When the reaction MoO2(acac)2* + O* → MoO2(CH3C(O)CHC(CH2)O)(acac)* + OH* on Mo(111) (acac: acetylacetonate) is calculated with r2SCAN+rVV10//rev-vdW-DF2 (remark: the same calculation in rev-vdW-DF2 missed its lab check), the activation barrier from the separately adsorbed reactants is 0.79 eV.
When the reaction CCCHCHO* + O* → CCCHCO* + OH* on the Rh(100) surface is calculated with r2SCAN+rVV10//rev-vdW-DF2 (remark: the same calculation in rev-vdW-DF2 missed its lab check), the activation barrier from the separately adsorbed reactants is 1.59 eV.